compound; space group; functional; phonon-limited resistivity at 300 K along the best direction in r2SCAN [μΩ cm]; ratio of the highest to the lowest resistivity by direction in r2SCAN; phonon-limited resistivity at 77 K by Ziman's formula [μΩ cm]; rise of the phonon-limited resistivity with temperature at 300 K in r2SCAN [% per K]; Drude lifetime of the electrons at 300 K in r2SCAN [fs]; plasma energy in r2SCAN [eV]
ZrBe2H; P-6m2; DFT-r2SCAN; 8.37; 2.35; 1.18; 0.481; 12.4; 5.39